Simulation summary

Task: estimate the GFN1-xTB (tight binding) result for SnGe₁₂Si₃ [P3m1].
Answer: frequency of the lowest Γ-point optical mode (negative values denote imaginary frequencies) 24.33 cm-1

Q: What does PET-OMAD-S (machine-learned potential) give for In₄BNP₄ [Cm]?
A: The bulk modulus K is 81 GPa.

Task: estimate the HSE result for Pt2NiAl3 [R3m].
Answer: volume per atom 16.4 Å³/atom

Task: estimate the PBEsol+D3(BJ) result for Bi₂Mg₄AsPO₁₂ [Amm2] (remark: doubtful: it includes the strain energy of another functional's geometry).
Answer: formation energy -2.12 eV per atom

Task: estimate the SevenNet-0 (machine-learned potential) result for Zn₃CdSe₃Te [P3m1].
Answer: frequency of the lowest Γ-point optical mode (negative values denote imaginary frequencies) 21.75 cm-1

Task: estimate the HSE result for AlInNbHf [P4mm].
Answer: C13 78.63 GPa, C33 204.6 GPa, C44 93.18 GPa, polycrystalline Poisson's ratio ν (Hill average) 0.270, polycrystalline longitudinal elastic wave velocity vl 4.909 km/s and polycrystalline shear wave velocity 2.755 km/s

Q: What does r²SCAN give for Ga2AsPS6Se2 [P1]?
A: The effective mass of electrons is 0.95 m_0.

Q: What does HSE give for PbRbSbBr₂Cl₄ [C2]?
A: The calculated density is 3.451 g/cm^3, the mean nearest-neighbor separation is 2.802 Å, the cell parameter a is 7.475 Å, the lattice constant b is 12.64 Å, the c is 7.304 Å and the β (conventional cell) is 92.71 degrees.

Task: estimate the N12-SX result for GaIn₃P₃As [Pm] (at 6 GPa).
Answer: volume per atom 23.0 Å³/atom

Q: What does HSE give for WVP₂ [Pmc2₁]?
A: The calculated band gap Eg is 0.00 eV.

Q: What does HSEsol give for RhPt5 [C2/m] (+2.4% uniaxial strain along [100])?
A: The electronic density of states near the Fermi level (within about 0.2 eV) is 1.248 states/eV per atom, the E_strained − E_unstrained is 3.260 meV atom⁻¹ and the longitudinal stress in uniaxial tension (+) or compression (−) is 2.279 GPa.

Q: What does HSE give for WZnO₄ [I4₁/a] (remark: without LO-TO splitting)?
A: The highest Γ-point phonon frequency is 938 cm-1.
Experiment gives WZnO4 (wolframite, P2/c) a highest zone-centre phonon of 906.9 cm⁻¹ (298 K, highest Raman-active mode, Ag; infrared modes not listed, Raman spectroscopy).